Computed values

rev-vdW-DF2 run on MoO2F(ads) on Mo(321) finished: nearest-neighbour distance from adsorbate Mo to surface Mo = 2.52 Å, shortest O-Mo distance (adsorbate O, surface Mo) = 2.01 Å, Mo-F bond length of the adsorbed species = 1.92 Å, maximum Mo-O bond length within the adsorbate = 2.10 Å
rev-vdW-DF2 run on MoOBr2 adsorbed on the Mo/N-terminated (001) surface of β-Mo2N (remark: some starts fell apart, so it may be short-lived) finished: nearest-neighbour distance from adsorbate Mo to surface Mo = 2.71 Å, shortest Br-Mo distance (adsorbate Br, surface Mo) = 2.69 Å, shortest O-Mo distance (adsorbate O, surface Mo) = 2.03 Å, Mo-Br bond length of the adsorbed species = 2.53 Å, Mo-O bond length of the adsorbed species = 1.79 Å